DFT results

[PBEsol on HSE06 geometries] diamond cubic Si (Fd-3m), Al on Si's site next to interstitial Co, charge 0, spin 1, about C3v symmetry, nucleus: Si with 4 Si at 2.36 to 2.39 Å and 1 Co at 2.77 Å, 2.77 Å from the atom with the most spin, mean of 3 alike (remark: the isotropic part lacks core polarization): isotropic part of the ²⁹Si hyperfine tensor = -9.57 MHz, ²⁹Si anisotropic hyperfine parameter b (with A∥ = a + 2b) = -1.28 MHz